Computed values

crystal	symmetry	system	functional	result
indium gallium selenide In3GaSe4	R3m	-	MACE-MPA-0+D3(BJ) (machine-learned potential)	lowest ω_opt(Γ) (< 0 if imaginary) 17.80 1/cm
magnesium cadmium selenide MgCd4Se5	I-4	-	r²SCAN	lowest ω_opt(Γ) (< 0 if imaginary) 48.92 1/cm; average lattice thermal conductivity at 300 K 4.933 W m⁻¹ K⁻¹; κph(300 K) perpendicular to the c axis 5.061 W m⁻¹ K⁻¹; orientation-averaged phonon thermal conductivity at 300 K for isotopically pure material 5.005 W m⁻¹ K⁻¹
NbTaCo intermetallic	Imma	same cell size and shape as NbTaV	HSE06	lowest ω_opt(Γ) (< 0 if imaginary) 61.94 1/cm
Pd2AuZn3 intermetallic	P4/mmm	P = 5 GPa	PET-MAD-S 1.6 (machine-learned potential)	lowest ω_opt(Γ) (< 0 if imaginary) 66.26 1/cm